Simulation summary

- Al2InNAs2 (#156): PET-OMAD-S (machine-learned potential) elastic constant C11 80.38 GPa, elastic constant C12 81.54 GPa, elastic constant C13 51.31 GPa, elastic constant C33 178.4 GPa, elastic constant C44 28.10 GPa
- Ga2TaNbO8 (Cmmm): HSE06 theoretical band gap 3.30 eV
- GeNH6F (#160): r2SCAN+D3(BJ) lowest optical phonon at the zone centre (negative if imaginary) -233.7 cm⁻¹
- infinite-layer CuCaO2: OFR2 volume 11.6 Å³/atom
- SnBa2 (#139): PBEsol formation energy -0.48 eV/atom
- GeV3C3Sn (#38): PBEsol bulk modulus 137 GPa
- BaSr2NiO4 (C2/c): PBEsol bulk modulus 87 GPa
- Sr2CoO3 (Immm): r²SCAN volume 14.3 Å³/atom
- CoReGe (#194): HSE06 lowest optical phonon at the zone centre (negative if imaginary) -29.63 cm⁻¹
- Cu3La4Ge (#25), +1.6% biaxial strain in the (001) plane: PBEsol theoretical band gap 0.00 eV
- PtPbS3Te (#156): r2SCAN+rVV10 density 7.320 g/cm³, mean distance to the nearest neighbour 2.662 Å, lattice constant a 3.608 Å, lattice constant c 12.60 Å, mean distance from the Pb site to its 3 nearest neighbours 2.627 Å
- ScAgSeTe (R-3m): PBEsol lowest optical phonon at the zone centre (negative if imaginary) 56.04 cm⁻¹
- Ag2Au2CaBa (#164): PBEsol volume 24.7 Å³/atom
- GaCu3Ti2 (#123): revTPSS spin polarisation near the Fermi level 5.14 %, largest spin moment on one atom 0.466 μB
- elpasolite AlLiK2H6, +1.6% biaxial strain in the (001) plane, other dimensions held: HSE06 theoretical smallest direct gap 3.874 eV
- L10 CuPd: MEAM (force field) energy relative to the CsCl type structure 0.00 meV/atom